r2SCAN meta-GGA gives Ta impurity in rhodium silicide in Pnma (rich limits from the elemental reference phases or the onset of spontaneous vacancy formation, neglecting secondary compound phases) (remark: this method missed its lab check; may not be converged with the cell's size; this route is in doubt) an equilibrium activation energy Q for diffusion via Rh vacancies in the Rh-rich limit, measured from its lowest-energy site of 7.08 eV and an equilibrium E_a for Rh-vacancy-assisted diffusion from the ground-state site, Si-rich of 3.84 eV. RPBE on r2SCAN geometries gives Zn impurity in rhodium aluminide in Pm-3m (rich limits from the elemental reference phases or the onset of spontaneous vacancy formation, neglecting secondary compound phases) (remark: the same calculation in r2SCAN missed its lab check; this route is in doubt) an equilibrium activation energy Q for diffusion via Rh vacancies in the Rh-rich limit, measured from its lowest-energy site of 8.10 eV and an equilibrium E_a for Rh-vacancy-assisted diffusion from the ground-state site, Al-rich of 3.34 eV.